Computed values

| formula | case | method | remark | bond length Cl-Ti [Å] | shortest bond length Cl-Hf (to the surface) [Å] | longest bond length Cl-Hf (to the surface) [Å] | height above the adsorbate-free surface's top heavy atom [Å] |
|---|---|---|---|---|---|---|---|
| clean m-HfO2(-111) | Cl atom (in Cl3Ti; bonded to Ti, and to 2 Hf of the surface) of the adsorbed product of the step TiCl3* → TiCl2* + Cl* (earlier: TiCl4 dissociates at its bond to Cl), areal coverage of 0.76 per square nanometer | r2SCAN+rVV10 | the product may have lower forms | 2.98 | 2.69 | 2.97 | 0.9 |